W3VS8 (Imm2), ε = +1% along [100], all other strain components zero by PBE+D3(BJ) => mean distance to the nearest neighbour 2.382 Å, shortest distance from W to its first shell of neighbours 2.381 Å, longest distance from W to its first shell of neighbours 2.412 Å
Pb2TiSnO6 (Pmm2), (100) in-plane biaxial strain of +0.75% by MACE-MPA-0 (machine-learned potential) => energy relative to the unstrained cell 0.782 meV/atom, mean in-plane stress, positive in tension 1.203 GPa
WMoTe4, freestanding sheet, both in-plane lattice constants changed by +1% by DFT-PBEsol => electron affinity 3.79 eV
Na2F3 (R-3c) by DFT-r2SCAN (remark: doubtful: it includes the strain energy of another functional's geometry) => energy of formation -2.15 eV per atom
AgZn (Pm-3m), with the lattice vectors of HfZn by DFT-PBEsol (remark: without LO-TO splitting) => top optical phonon 111 cm⁻¹
InGaZnO4 (R3m), +2.4% biaxial strain parallel to (0001), zero out-of-plane strain by PET-OMat-S (machine-learned potential) => lowest optical phonon at the zone centre (negative if imaginary) 86.81 cm⁻¹
KLaZr2O6 (Fm-3m) by HSEsol => calculated smallest direct gap 4.190 eV
Pb4SnSe5 (I4/mmm), uniaxial [001] strain of +1.6% by GFN1-xTB (tight binding) => energy relative to the unstrained cell 5.416 meV/atom, uniaxial stress, positive in tension 4.104 GPa
LuCoMnO4 (R3m) by DFT-PBE => largest spin moment on one atom 3.624 μB
GaSn3 (Fm-3m) by DFT (LDA) => energy of formation 0.07 eV per atom
Mg2ZnO3 (P-3m1) by DFT-PBE => lowest optical phonon at the zone centre (negative if imaginary) 132.8 cm⁻¹
KAlNb2O6 (P4/mmm), with the lattice vectors of KScNb2O6 by vdW-DF2 => density of states within about 0.2 eV of the Fermi level 0.216 states/eV per atom
PbSnSTe (R3m), (0001) in-plane biaxial strain of +2.4% by DFT-PBE => energy relative to the unstrained cell 7.331 meV/atom, mean in-plane stress, positive in tension 1.568 GPa
Ga2SeS (P-6m2), uniaxial [1-100] strain of +1% by HSE06@PBE => calculated band gap 1.72 eV
MgTe (P63/mmc), at 6 GPa by DFT (LDA) => change in volume -10.81 %
Zr2CN (P4/mmm) by DFT (LDA) => density of states within about 0.2 eV of the Fermi level 0.247 states/eV per atom, mean Fermi velocity 8.022 10⁵ m/s